Relaxed structures from a DFT study of Ge at the (10-13)[1-210] symmetric tilt grain boundary in hcp Ru

They can include metastable forms and reference structures, such as a clean host or a free molecule. Learned potentials proposed many of the starting structures, and made any amorphous part.

A slab (GeRu132), relaxed in r2SCAN with the first 18 atoms held:
133
Lattice="8.1123 0 0 4.0562 8.2173 0 0 0 38.53" pbc="T T F"
Ru 3.381 5.483 18.54
Ru 6.085 5.483 18.54
Ru 8.789 5.483 18.54
Ru 2.029 1.065 18.611
Ru 4.733 1.065 18.611
Ru 7.437 1.065 18.611
Ru 2.029 3.547 19.868
Ru 4.733 3.547 19.868
Ru 7.437 3.547 19.868
Ru 4.733 7.319 19.875
Ru 7.437 7.319 19.875
Ru 10.141 7.319 19.875
Ru 2.029 1.07 21.126
Ru 4.733 1.07 21.126
Ru 7.437 1.07 21.126
Ru 3.381 5.483 21.204
Ru 6.085 5.483 21.204
Ru 8.789 5.483 21.204
Ge 6.083 6.584 5.545
Ru 2.031 0.846 6.438
Ru 4.751 0.903 6.492
Ru 7.422 0.904 6.492
Ru 4.73 4.678 6.655
Ru 7.44 4.682 6.655
Ru 10.141 4.658 6.687
Ru 4.69 7.152 7.593
Ru 7.481 7.154 7.592
Ru 10.141 7.176 7.551
Ru 3.368 2.704 7.708
Ru 6.086 2.718 7.686
Ru 8.803 2.704 7.708
Ru 3.385 5.11 8.777
Ru 6.085 5.114 8.776
Ru 8.787 5.111 8.777
Ru 2.029 0.664 8.972
Ru 4.745 0.674 8.999
Ru 7.425 0.674 8.999
Ru 2.028 3.112 9.991
Ru 4.728 3.12 9.984
Ru 7.441 3.12 9.984
Ru 4.728 6.892 10.197
Ru 7.442 6.892 10.197
Ru 10.141 6.901 10.198
Ru 0.68 1.118 11.204
Ru 3.378 1.119 11.204
Ru 6.085 1.118 11.215
Ru 3.38 4.877 11.4
Ru 6.084 4.875 11.391
Ru 8.788 4.876 11.401
Ru 6.085 7.319 12.413
Ru 8.789 7.316 12.407
Ru 11.493 7.316 12.407
Ru 2.028 2.891 12.633
Ru 4.732 2.889 12.627
Ru 7.437 2.889 12.627
Ru 4.734 5.336 13.645
Ru 7.436 5.336 13.645
Ru 10.141 5.337 13.646
Ru 0.676 0.891 13.837
Ru 3.381 0.891 13.837
Ru 6.084 0.892 13.839
Ru 3.382 3.334 14.867
Ru 6.085 3.334 14.867
Ru 8.788 3.334 14.867
Ru 6.084 7.101 15.043
Ru 8.789 7.102 15.046
Ru 11.492 7.101 15.046
Ru 2.029 1.337 16.026
Ru 4.732 1.336 16.025
Ru 7.437 1.336 16.026
Ru 4.733 5.094 16.295
Ru 7.436 5.094 16.295
Ru 10.141 5.095 16.296
Ru 4.733 7.535 17.25
Ru 7.437 7.535 17.25
Ru 10.141 7.536 17.251
Ru 3.38 3.081 17.548
Ru 6.083 3.081 17.548
Ru 8.787 3.081 17.548
Ru 3.379 3.079 22.199
Ru 6.083 3.079 22.199
Ru 8.788 3.079 22.199
Ru 4.733 7.538 22.492
Ru 7.437 7.538 22.492
Ru 10.141 7.538 22.492
Ru 4.733 5.104 23.445
Ru 7.437 5.104 23.445
Ru 10.141 5.104 23.445
Ru 2.029 1.346 23.711
Ru 4.733 1.346 23.711
Ru 7.437 1.346 23.711
Ru 6.085 7.11 24.688
Ru 8.789 7.11 24.688
Ru 11.494 7.11 24.688
Ru 3.381 3.345 24.869
Ru 6.086 3.345 24.869
Ru 8.79 3.345 24.869
Ru 0.676 0.889 25.908
Ru 3.38 0.889 25.908
Ru 6.085 0.889 25.909
Ru 4.733 5.324 26.107
Ru 7.438 5.324 26.107
Ru 10.142 5.324 26.107
Ru 2.029 2.882 27.115
Ru 4.733 2.882 27.115
Ru 7.437 2.882 27.115
Ru 6.086 7.332 27.326
Ru 8.79 7.332 27.326
Ru 11.494 7.332 27.326
Ru 3.381 4.897 28.337
Ru 6.086 4.897 28.337
Ru 8.79 4.897 28.336
Ru 0.677 1.12 28.539
Ru 3.381 1.12 28.539
Ru 6.085 1.12 28.539
Ru 4.734 6.872 29.542
Ru 7.438 6.872 29.542
Ru 10.142 6.872 29.542
Ru 2.03 3.128 29.728
Ru 4.734 3.128 29.728
Ru 7.438 3.128 29.728
Ru 2.031 0.726 30.812
Ru 4.735 0.726 30.812
Ru 7.439 0.726 30.812
Ru 3.382 5.176 30.997
Ru 6.086 5.176 30.997
Ru 8.79 5.176 30.997
Ru 3.381 2.685 31.823
Ru 6.085 2.685 31.823
Ru 8.79 2.685 31.823
Ru 4.735 7.116 32.035
Ru 7.439 7.116 32.035
Ru 10.143 7.116 32.035

A slab (GeRu132), relaxed in r2SCAN with the first 18 atoms held:
133
Lattice="8.1123 0 0 4.0562 8.2173 0 0 0 38.53" pbc="T T F"
Ru 3.381 5.483 18.54
Ru 6.085 5.483 18.54
Ru 8.789 5.483 18.54
Ru 2.029 1.065 18.611
Ru 4.733 1.065 18.611
Ru 7.437 1.065 18.611
Ru 2.029 3.547 19.868
Ru 4.733 3.547 19.868
Ru 7.437 3.547 19.868
Ru 4.733 7.319 19.875
Ru 7.437 7.319 19.875
Ru 10.141 7.319 19.875
Ru 2.029 1.07 21.126
Ru 4.733 1.07 21.126
Ru 7.437 1.07 21.126
Ru 3.381 5.483 21.204
Ru 6.085 5.483 21.204
Ru 8.789 5.483 21.204
Ge 8.783 2.868 5.36
Ru 2.031 0.917 6.451
Ru 4.729 0.894 6.499
Ru 7.427 0.916 6.45
Ru 4.728 4.687 6.699
Ru 7.408 4.665 6.65
Ru 10.161 4.669 6.651
Ru 4.729 7.194 7.494
Ru 7.436 7.16 7.53
Ru 10.135 7.16 7.528
Ru 3.391 2.726 7.741
Ru 6.069 2.724 7.74
Ru 8.787 2.698 7.838
Ru 3.38 5.121 8.795
Ru 6.078 5.122 8.795
Ru 8.784 5.128 8.763
Ru 4.729 0.647 8.983
Ru 2.03 0.656 8.972
Ru 7.428 0.657 8.973
Ru 2.041 3.117 10.012
Ru 4.729 3.12 9.993
Ru 7.417 3.117 10.012
Ru 4.729 6.907 10.179
Ru 7.435 6.887 10.185
Ru 10.136 6.887 10.185
Ru 0.674 1.123 11.207
Ru 3.377 1.116 11.208
Ru 6.083 1.116 11.208
Ru 3.377 4.882 11.413
Ru 6.082 4.881 11.413
Ru 8.785 4.88 11.401
Ru 6.082 7.316 12.406
Ru 8.786 7.314 12.408
Ru 11.49 7.316 12.405
Ru 2.025 2.89 12.641
Ru 4.729 2.89 12.637
Ru 7.433 2.89 12.641
Ru 7.433 5.336 13.648
Ru 10.14 5.336 13.648
Ru 4.731 5.335 13.651
Ru 0.674 0.893 13.834
Ru 3.378 0.888 13.832
Ru 6.082 0.888 13.832
Ru 3.379 3.334 14.872
Ru 6.083 3.334 14.872
Ru 8.787 3.335 14.874
Ru 6.082 7.103 15.047
Ru 8.786 7.102 15.046
Ru 11.49 7.103 15.047
Ru 2.027 1.336 16.025
Ru 4.731 1.337 16.026
Ru 7.435 1.336 16.025
Ru 4.731 5.096 16.297
Ru 7.435 5.095 16.297
Ru 10.139 5.095 16.297
Ru 4.732 7.535 17.251
Ru 7.436 7.535 17.25
Ru 10.14 7.535 17.25
Ru 3.378 3.081 17.551
Ru 6.083 3.081 17.551
Ru 8.787 3.081 17.551
Ru 3.379 3.079 22.198
Ru 6.083 3.079 22.198
Ru 8.787 3.079 22.198
Ru 4.733 7.539 22.492
Ru 7.437 7.539 22.492
Ru 10.141 7.539 22.492
Ru 4.733 5.105 23.445
Ru 7.437 5.105 23.444
Ru 10.141 5.105 23.445
Ru 2.029 1.347 23.71
Ru 4.733 1.347 23.71
Ru 7.437 1.347 23.71
Ru 6.085 7.111 24.687
Ru 8.789 7.111 24.687
Ru 11.493 7.111 24.687
Ru 3.381 3.346 24.868
Ru 6.085 3.346 24.868
Ru 8.789 3.346 24.868
Ru 0.676 0.89 25.907
Ru 3.38 0.89 25.907
Ru 6.084 0.89 25.907
Ru 4.733 5.325 26.105
Ru 7.437 5.325 26.105
Ru 10.141 5.325 26.105
Ru 2.028 2.883 27.113
Ru 4.732 2.883 27.113
Ru 7.437 2.883 27.113
Ru 6.085 7.333 27.325
Ru 8.789 7.333 27.325
Ru 11.494 7.333 27.325
Ru 3.381 4.899 28.335
Ru 6.085 4.899 28.335
Ru 8.789 4.899 28.335
Ru 0.676 1.122 28.538
Ru 3.38 1.122 28.538
Ru 6.084 1.122 28.538
Ru 4.733 6.874 29.54
Ru 7.437 6.874 29.54
Ru 10.141 6.874 29.54
Ru 2.029 3.13 29.726
Ru 4.733 3.13 29.726
Ru 7.437 3.13 29.726
Ru 2.03 0.728 30.81
Ru 4.734 0.728 30.81
Ru 7.438 0.728 30.81
Ru 3.381 5.178 30.995
Ru 6.085 5.178 30.995
Ru 8.789 5.178 30.994
Ru 3.381 2.687 31.821
Ru 6.085 2.687 31.821
Ru 8.789 2.687 31.821
Ru 4.734 7.118 32.033
Ru 7.438 7.118 32.033
Ru 10.142 7.118 32.033

A slab (GeRu131), relaxed in r2SCAN with the first 18 atoms held:
132
Lattice="8.1123 0 0 4.0562 8.2173 0 0 0 38.53" pbc="T T F"
Ru 3.381 5.483 18.54
Ru 6.085 5.483 18.54
Ru 8.789 5.483 18.54
Ru 2.029 1.065 18.611
Ru 4.733 1.065 18.611
Ru 7.437 1.065 18.611
Ru 2.029 3.547 19.868
Ru 4.733 3.547 19.868
Ru 7.437 3.547 19.868
Ru 4.733 7.319 19.875
Ru 7.437 7.319 19.875
Ru 10.141 7.319 19.875
Ru 2.029 1.07 21.126
Ru 4.733 1.07 21.126
Ru 7.437 1.07 21.126
Ru 3.381 5.483 21.204
Ru 6.085 5.483 21.204
Ru 8.789 5.483 21.204
Ru 2.037 0.891 6.495
Ru 4.741 0.891 6.495
Ru 7.445 0.891 6.495
Ru 4.738 4.673 6.704
Ru 7.443 4.673 6.704
Ru 10.147 4.673 6.704
Ru 4.739 7.167 7.529
Ru 7.443 7.167 7.529
Ru 10.147 7.167 7.529
Ru 3.388 2.716 7.717
Ru 6.092 2.716 7.717
Ru 8.796 2.716 7.717
Ru 3.387 5.119 8.795
Ru 6.091 5.119 8.795
Ru 8.795 5.119 8.795
Ru 2.034 0.647 8.987
Ru 4.739 0.647 8.987
Ru 7.443 0.647 8.987
Ru 2.033 3.115 9.995
Ru 4.737 3.115 9.995
Ru 7.441 3.115 9.995
Ru 4.738 6.894 10.191
Ru 7.442 6.894 10.191
Ru 10.146 6.894 10.191
Ru 0.682 1.114 11.207
Ru 3.386 1.114 11.208
Ru 6.09 1.114 11.207
Ru 3.385 4.871 11.408
Ru 6.089 4.871 11.408
Ru 8.793 4.871 11.408
Ru 6.089 7.311 12.407
Ru 8.793 7.311 12.407
Ru 11.498 7.311 12.407
Ru 2.032 2.887 12.633
Ru 4.736 2.887 12.633
Ru 7.44 2.887 12.633
Ru 4.736 5.334 13.649
Ru 7.441 5.334 13.65
Ru 10.145 5.334 13.649
Ru 0.68 0.887 13.835
Ru 3.384 0.887 13.835
Ru 6.088 0.887 13.835
Ru 3.384 3.332 14.869
Ru 6.088 3.332 14.869
Ru 8.792 3.332 14.869
Ru 6.086 7.101 15.047
Ru 8.791 7.101 15.047
Ru 11.495 7.101 15.047
Ru 2.031 1.335 16.025
Ru 4.735 1.335 16.025
Ru 7.439 1.335 16.025
Ru 4.734 5.093 16.297
Ru 7.438 5.093 16.297
Ru 10.142 5.093 16.297
Ru 4.734 7.534 17.251
Ru 7.438 7.535 17.251
Ru 10.142 7.534 17.251
Ru 3.381 3.08 17.55
Ru 6.085 3.08 17.549
Ru 8.789 3.08 17.549
Ru 3.38 3.08 22.193
Ru 6.084 3.078 22.198
Ru 8.788 3.078 22.198
Ru 4.733 7.538 22.491
Ru 7.437 7.537 22.49
Ru 10.142 7.538 22.492
Ru 4.732 5.102 23.444
Ru 7.437 5.102 23.446
Ru 10.143 5.102 23.444
Ru 2.028 1.346 23.708
Ru 4.735 1.346 23.708
Ru 7.438 1.343 23.714
Ru 6.086 7.106 24.682
Ru 8.789 7.106 24.682
Ru 11.493 7.107 24.689
Ru 3.382 3.336 24.875
Ru 6.086 3.343 24.867
Ru 8.79 3.343 24.867
Ru 0.675 0.88 25.912
Ru 3.381 0.891 25.904
Ru 6.087 0.881 25.912
Ru 4.736 5.323 26.103
Ru 7.438 5.321 26.106
Ru 10.14 5.322 26.103
Ru 2.03 2.879 27.118
Ru 4.732 2.878 27.118
Ru 7.438 2.875 27.116
Ru 6.078 7.329 27.309
Ru 8.8 7.329 27.309
Ru 11.495 7.325 27.335
Ru 3.381 4.887 28.338
Ru 6.09 4.895 28.339
Ru 8.786 4.895 28.34
Ru 0.681 1.11 28.538
Ru 3.382 1.113 28.542
Ru 6.082 1.11 28.538
Ru 4.746 6.867 29.541
Ru 7.438 6.895 29.499
Ru 10.131 6.867 29.541
Ru 2.017 3.134 29.735
Ru 4.747 3.135 29.735
Ru 7.438 3.112 29.743
Ru 2.047 0.737 30.781
Ru 4.719 0.738 30.781
Ru 7.439 0.705 30.817
Ru 6.075 5.114 30.951
Ru 8.802 5.115 30.951
Ru 3.382 5.181 31.006
Ru 3.382 2.709 31.82
Ru 6.092 2.655 31.845
Ru 8.784 2.657 31.844
Ru 4.701 7.108 32.049
Ru 10.175 7.108 32.05
Ge 7.44 7.064 32.101
